First-principles data

crystal, symmetry, functional, net magnetic moment [μB per atom]
AgFeMo2O8, No. 13, r2SCAN+U, 0.0